low-density non-crystalline InGaZnO$_{4}$ (mass density 5.24 g/cm³), In atom (neighbours O at 2.10, 2.11, 2.16 and 2.17 Å; nearest metal In at 3.15 Å; 1.96 Å from the defect) with the most spin in its sphere at an O vacancy (charge +1; the missing O was bonded to 2 In and 1 Ga; nearest metals In at 1.9 Å, In at 2.0 Å, Ga at 2.1 Å, Ga at 2.9 Å and In at 3.5 Å) by LAK on r²SCAN geometries (remark: a learned potential made the glass; this form is never the stable one in HSE06) => s-channel spin population in the atom's projector augmented-wave sphere 0.084 electrons, atomic p spin population (PAW sphere) 0.055 electrons, d-orbital spin population in the atom's PAW sphere 0.011 electrons
amorphous mixed oxide of indium, gallium and zinc in the atomic proportions 2:1:2, In atom (neighbours O at 2.08, 2.13, 2.13, 2.17, 2.34 and 2.50 Å; nearest metal Ga at 2.88 Å; 5.6 Å from the defect) at an O vacancy (charge +1; the missing O was bonded to 1 In, 1 Ga and 1 Zn; nearest metals In at 2.1 Å, Zn at 2.2 Å, Ga at 2.5 Å, Zn at 3.4 Å and Zn at 3.5 Å) by r2SCAN meta-GGA (remark: a learned potential made the glass; it may ionize in a larger cell; this form is never the stable one in HSE06) => s-channel spin population in the atom's projector augmented-wave sphere 0.003 electrons, atomic p spin population (PAW sphere) 0.002 electrons, d-orbital spin population in the atom's PAW sphere 0.001 electrons
amorphous indium gallium oxide with an atomic In:Ga ratio of 1:5, Ga atom (neighbours O at 1.83, 1.83, 1.85 and 1.97 Å; nearest metal Ga at 3.04 Å; 4.5 Å from the defect) at an O vacancy holding two H (charge +1; as H2; the missing O was bonded to 3 Ga; nearest metals Ga at 2.2 Å, Ga at 2.2 Å, Ga at 2.5 Å, In at 3.5 Å and Ga at 3.7 Å) by HSE06 on r²SCAN geometries (remark: a learned potential made the glass; it may ionize in a larger cell; this form is never the stable one in HSE06) => s-channel spin population in the atom's projector augmented-wave sphere 0.002 electrons, atomic p spin population (PAW sphere) 0.002 electrons, d-orbital spin population in the atom's PAW sphere 0.000 electrons
amorphous mixed oxide of indium, gallium and zinc in the atomic proportions 1:3:2, Ga atom (neighbours O at 1.79, 1.82 and 1.86 Å; nearest metal Ga at 2.72 Å; 1.69 Å from the defect) at an O vacancy holding one H (charge 0; as H on metal; the missing O was bonded to 3 Ga; nearest metals Ga at 1.7 Å, Ga at 2.0 Å, Ga at 2.1 Å, Ga at 3.4 Å and Ga at 3.6 Å) by r2SCAN meta-GGA (remark: a learned potential made the glass; this form is never the stable one in HSE06) => s-channel spin population in the atom's projector augmented-wave sphere 0.041 electrons, atomic p spin population (PAW sphere) 0.065 electrons, d-orbital spin population in the atom's PAW sphere 0.015 electrons
amorphous Ga-Zn oxide (Ga:Zn = 1:2), O atom (neighbours Ga at 1.85 Å (which has 4 O), Ga at 1.89 Å (5 O), Zn at 1.97 Å (4 O); H at 2.25 Å; 2.25 Å from the defect) at interstitial H (charge 0; as H on metal; nearest metals Zn at 1.8 Å, Zn at 2.3 Å, Zn at 2.4 Å, Ga at 2.7 Å and Ga at 2.8 Å) by HSE06 on r²SCAN geometries (remark: a learned potential made the glass; the structure isn't a minimum in HSE06; this form is never the stable one in HSE06) => s-channel spin population in the atom's projector augmented-wave sphere 0.004 electrons, atomic p spin population (PAW sphere) 0.071 electrons
amorphous In-Ga-Zn oxide (In:Ga:Zn = 1:4:1), O atom (neighbours Ga at 1.78 Å (which has 3 O), Zn at 1.90 Å (4 O), In at 2.24 Å (6 O); 3.06 Å from the defect) at an O vacancy (charge +1; the missing O was bonded to 1 In, 1 Ga and 1 Zn; nearest metals Ga at 1.7 Å, In at 2.0 Å, Zn at 2.5 Å, Ga at 3.2 Å and Ga at 3.5 Å) by r2SCAN meta-GGA (remark: a learned potential made the glass; this form is never the stable one in HSE06) => s-channel spin population in the atom's projector augmented-wave sphere 0.003 electrons, atomic p spin population (PAW sphere) 0.074 electrons
amorphous gallium zinc oxide with an atomic Ga:Zn ratio of 2:1, Ga atom (neighbours O at 1.81, 1.81, 1.92 and 1.93 Å; nearest metal Zn at 2.85 Å; 3.94 Å from the defect) at an O vacancy (charge +1; the missing O was bonded to 2 Ga and 1 Zn; nearest metals Zn at 1.6 Å, Ga at 1.7 Å, Ga at 2.7 Å, Ga at 3.2 Å and Ga at 3.5 Å) by LAK on r²SCAN geometries (remark: a learned potential made the glass; this form is never the stable one in HSE06) => s-channel spin population in the atom's projector augmented-wave sphere -0.001 electrons, atomic p spin population (PAW sphere) -0.001 electrons, d-orbital spin population in the atom's PAW sphere 0.001 electrons
amorphous In-Ga-Zn oxide (In:Ga:Zn = 4:1:1), O atom (neighbours Zn at 1.93 Å (which has 4 O), In at 2.11 Å (5 O), In at 2.14 Å (5 O); H at 2.25 Å; 2.25 Å from the defect) at interstitial H (charge 0; as H on metal; nearest metals Zn at 1.7 Å, In at 2.5 Å, In at 2.7 Å, Zn at 2.9 Å and In at 3.1 Å) by HSE06 on r²SCAN geometries (remark: a learned potential made the glass; the structure isn't a minimum in HSE06; this form is never the stable one in HSE06) => s-channel spin population in the atom's projector augmented-wave sphere 0.007 electrons, atomic p spin population (PAW sphere) 0.156 electrons
amorphous mixed oxide of indium, gallium and zinc in the atomic proportions 3:2:1, O atom (neighbours Ga at 1.84 Å (which has 4 O), In at 2.15 Å (6 O), In at 2.22 Å (4 O); 5.13 Å from the defect) at an O vacancy (charge +1; the missing O was bonded to 1 In, 1 Ga and 1 Zn; nearest metals Zn at 2.1 Å, In at 2.4 Å, Ga at 2.4 Å, Ga at 2.6 Å and Zn at 3.2 Å) by LAK on r²SCAN geometries (remark: a learned potential made the glass; this form is never the stable one in HSE06) => s-channel spin population in the atom's projector augmented-wave sphere 0.005 electrons, atomic p spin population (PAW sphere) 0.073 electrons
amorphous In-Ga oxide (In:Ga = 1:1), Ga atom (neighbours O at 1.87, 1.88, 1.88, 1.93 and 2.11 Å; nearest metal Ga at 3.12 Å; 5.09 Å from the defect) at an O vacancy holding one H (charge 0; as H on metal; the missing O was bonded to 3 In and 1 Ga; nearest metals In at 1.6 Å, Ga at 2.2 Å, In at 2.3 Å, In at 3.3 Å and Ga at 3.6 Å) by r2SCAN meta-GGA (remark: a learned potential made the glass; this form is never the stable one in HSE06) => s-channel spin population in the atom's projector augmented-wave sphere 0.001 electrons, atomic p spin population (PAW sphere) 0.002 electrons, d-orbital spin population in the atom's PAW sphere 0.001 electrons
a-In$_{2}$O$_{3}$, O atom (neighbours In at 2.08 Å (which has 5 O), In at 2.21 Å (6 O), In at 2.27 Å (4 O), In at 2.35 Å (6 O); 3.32 Å from the defect) at an O vacancy (charge +1; the missing O was bonded to 3 In; nearest metals In at 2.0 Å, In at 2.1 Å, In at 2.5 Å, In at 3.4 Å and In at 3.7 Å) by HSE06 on r²SCAN geometries (remark: a learned potential made the glass; this form is never the stable one in HSE06) => s-channel spin population in the atom's projector augmented-wave sphere 0.005 electrons, atomic p spin population (PAW sphere) 0.065 electrons
a-Ga$_{2}$O$_{3}$, Ga atom (neighbours O at 1.84, 1.85 and 1.86 Å; nearest metal Ga at 2.94 Å; 1.66 Å from the defect) with the most spin in its sphere at an O vacancy (charge +1; the missing O was bonded to 3 Ga; nearest metals Ga at 1.7 Å, Ga at 1.8 Å, Ga at 2.1 Å, Ga at 3.1 Å and Ga at 3.1 Å) by HSE06 on r²SCAN geometries (remark: a learned potential made the glass; this form is never the stable one in HSE06) => s-channel spin population in the atom's projector augmented-wave sphere 0.129 electrons, atomic p spin population (PAW sphere) 0.117 electrons, d-orbital spin population in the atom's PAW sphere 0.008 electrons